Compound  Symmetry  System  Functional  Result
L12 LaPd3  Pm-3m, #221  -  PBE+SOC  density of states N(E) averaged over approximately E_F ± 0.2 eV 0.237 states/eV per atom; average Fermi velocity 7.520 10⁵ m/s
Bi2 Pb1 Sn1  P3m1, #156  -  PW91  density of states N(E) averaged over approximately E_F ± 0.2 eV 0.290 states/eV per atom
ordered InAs0.5Sb0.5  R-3m, #166  -1% biaxial strain in the (10-10) plane  PET-OMAD-S (machine-learned potential)  strain energy per atom 1.073 meV/atom; mean in-plane normal stress in the tension-positive convention -0.635 GPa
C1 Ca3 Se1  Pm-3m, #221  -  PET-OMat-S (machine-learned potential)  min. optical phonon freq. at Γ (imag. as negative) -30.70 cm-1